TiAu2 [I4/mmm], (101) surface, 12.7 Å film | PET-OMat-S (machine-learned potential) | specific surface energy: 1.7 J m⁻²
NiIr2O6 [P4_2/mnm, No. 136], (001) slab, t_film = 4.6 Å | DFT (LDA) (remark: doubtful: it includes the strain energy of another functional's geometry) | specific surface energy: 3.4 J m⁻²
Hf6FeNi [I4/mmm], (100) surface, 6.7 Å film | DFT-r2SCAN | specific surface energy: 1.8 J m⁻²
Au3Cu2 [C2/m], (001) surface, 13.4 Å film | HSE03+SOC (remark: doubtful: it includes the strain energy of another functional's geometry) | specific surface energy: 1.1 J m⁻²; vs experimental value: Cu0.4Au0.6 (alloy): mean surface energy 0.91 J/m² (1123 K)
orthorhombic perovskite yttrium indium oxide, (100) slab, t_film = 5.8 Å | r²SCAN+rVV10 | specific surface energy: 1.6 J m⁻²
Ga3Ba2Si [P-6m2, No. 187], (11-20) slab, t_film = 4.3 Å | DFT-r2SCAN | specific surface energy: 0.7 J m⁻²
Ga4Ca3Si2 [C2/m, No. 12], (110) slab, t_film = 7.8 Å | DFT-r2SCAN | specific surface energy: 1.1 J m⁻²
ReNaF6 [Fm-3m, No. 225], (110) slab, t_film = 8.9 Å | DFT-r2SCAN | specific surface energy: 0.1 J m⁻²
α-AlLiSi2O6, (001) slab, t_film = 4.9 Å | HISS (remark: doubtful: it includes the strain energy of another functional's geometry) | specific surface energy: 1.6 J m⁻²
MgCd2STe2 [P3m1], (11-20) surface, 4.4 Å film | SG4 (remark: doubtful: it includes the strain energy of another functional's geometry) | specific surface energy: 0.2 J m⁻²
Ni3Y2 [Cmce, No. 64], (110) slab, t_film = 6.6 Å | DFT-r2SCAN | specific surface energy: 1.6 J m⁻²
Se [Pm-3m], (111) surface, 12.9 Å film | DFT-r2SCAN | specific surface energy: 0.3 J m⁻²; vs experimental value: Se (P3121): mean surface energy 0.291 J/m² (sessile drop)
Ba2O [P4/nmm, No. 129], (100) slab, t_film = 7.6 Å | MS-PBEl (remark: doubtful: it includes the strain energy of another functional's geometry) | specific surface energy: 0.2 J m⁻²
CdS [R3m], (11-20) surface, 8.2 Å film | DFT-r2SCAN | specific surface energy: 0.4 J m⁻²
Ga2AgLa2 [P4/mbm, No. 127], (100) slab, t_film = 7.1 Å | PET-OMAD-S (machine-learned potential) | specific surface energy: 1.0 J m⁻²
WVNb2C3 [R3m, No. 160], (11-20) slab, t_film = 4.6 Å | DFT-r2SCAN | specific surface energy: 3.0 J m⁻²
Al2Co3W [P4/mmm, No. 123], (110) slab, t_film = 5.8 Å | EAM (force field) | specific surface energy: 1.8 J m⁻²
Zn2SrF6 [C2/m, No. 12], (010) slab, t_film = 4.0 Å | DFT-HSE06 | specific surface energy: 0.4 J m⁻²
Cr2MoNbC2 [P4mm, No. 99], (110) slab, t_film = 4.3 Å | DFT-r2SCAN | specific surface energy: 2.0 J m⁻²
NiLaO3 [C2/c, No. 15], (010) slab, t_film = 5.4 Å | DFT-r2SCAN (remark: doubtful) | specific surface energy: 1.2 J m⁻²
ZnSc2 [I4/mmm, No. 139], (100) slab, t_film = 8.1 Å | DFT-HSE06 (remark: doubtful: it includes the strain energy of another functional's geometry) | specific surface energy: 1.4 J m⁻²
Mg2RhSi [P63/mmc], (10-10) surface, 3.6 Å film | DFT (LDA) (remark: doubtful: it includes the strain energy of another functional's geometry) | specific surface energy: 1.6 J m⁻²
Tl2Na3Br5 [C2/m, No. 12], (100) slab, t_film = 12.6 Å | mBEEF (remark: doubtful: it includes the strain energy of another functional's geometry) | specific surface energy: 0.2 J m⁻²
PdHfSi2 [Pmc2_1, No. 26], (010) slab, t_film = 7.0 Å | DFT-HSE06 (remark: doubtful: it includes the strain energy of another functional's geometry) | specific surface energy: 2.6 J m⁻²
Ni4CoFe5 [P4/m, No. 83], (110) slab, t_film = 7.9 Å | HISS (remark: doubtful: it includes the strain energy of another functional's geometry) | specific surface energy: 1.9 J m⁻²
VZnInF6 [P312, No. 149], (11-20) slab, t_film = 8.0 Å | DFT-PBEsol | specific surface energy: 0.4 J m⁻²
CoRuY2 [Fm-3m, No. 225], (110) slab, t_film = 14.1 Å | DFT (LDA) (remark: doubtful: it includes the strain energy of another functional's geometry) | specific surface energy: 1.7 J m⁻²
Ni3Fe4 [R3m, No. 160], (11-20) slab, t_film = 6.2 Å | EAM (force field) | specific surface energy: 1.8 J m⁻²
Cu8In [I4/mmm], (110) surface, 11.0 Å film | HISS (remark: doubtful: it includes the strain energy of another functional's geometry) | specific surface energy: 1.5 J m⁻²
Sn2Al3CoY3 [P-62m, No. 189], (10-10) slab, t_film = 18.6 Å | DFT-HSE06 (remark: doubtful: it includes the strain energy of another functional's geometry) | specific surface energy: 1.1 J m⁻²
NbTl2CsTe4 [I-42m, No. 121], (100) slab, t_film = 20.5 Å | SCAN+rVV10 (remark: doubtful: it includes the strain energy of another functional's geometry) | specific surface energy: 0.2 J m⁻²
Hf4SnGe [P4/mcc], (101) surface, 6.3 Å film | DFT (LDA) (remark: doubtful: it includes the strain energy of another functional's geometry) | specific surface energy: 2.1 J m⁻²